Formula  Case  Functional  Remark  Result
bare (110) face of NiAl  surface Ni atom (bonded to 6 Al and 3 Ni, and to S of the adsorbate; 0.1 Å below the adsorbate-free surface's top heavy atom; one of 2 alike) beside adsorbed atomic S, θ = 1.08 nm⁻²  PBEsol ΔSCF on r2SCAN+rVV10 geometries  its lab check passed, but had no case like this  EB(Ni 2p3/2) (EF = 0, calibrated to one experimental line) 852.57 eV; Ni 2p3/2 relative binding energy (substrate line set to zero) -0.30 eV
clean (010) face of orthorhombic NiSi (Pnma, shortest axis b)  surface Ni atom (bonded to 5 Si, and to Al of the adsorbate; 0.1 Å below the adsorbate-free surface's top heavy atom) beside intact adsorbed AlEt3, θ = 0.89 nm⁻²  r2SCAN ΔSCF on r2SCAN+rVV10 geometries  its lab check passed, but had no case like this; the thin slab distorts; the surface is metastable, as it has a lower form; its calibration, in a metal, may not carry over; at best metastable, as a reacted form is lower  EB(Ni 2p3/2) (EF = 0, calibrated to one experimental line) 853.18 eV